DFT results

| formula | symmetry | theory | remark | alloy formation enthalpy from the I4/mmm parent compounds MoRh4 and TaRh4 [meV/atom] |
|---|---|---|---|---|
| orthorhombic TaMoRh8 | Cmmm | rMS-RPBEl | doubtful: it includes the strain energy of another functional's geometry | -12.16 |